Simulation summary

compound & space group & case & method & result \\
\hline
orthorhombic TaVAl & Imma & - & DFT (r2SCAN) & unit-cell parameter a 4.970 angstrom; unit cell dimension b 5.079 angstrom; c-axis length 7.310 angstrom; density 9.320 g/cc; average nearest-neighbor distance 2.654 angstrom; average distance d_avg from Ta to the 16 nearest atoms 3.007 angstrom \\
monoclinic SnGeSTe & Pm & +0.5% biaxial strain in the (100) plane & DFT-PBEsol & unit-cell parameter a 4.540 angstrom; unit cell dimension b 4.086 angstrom; c-axis length 5.876 angstrom; density 5.356 g/cc; average nearest-neighbor distance 2.674 angstrom; distance from tin to the closest atom in its first coordination shell 2.693 angstrom \\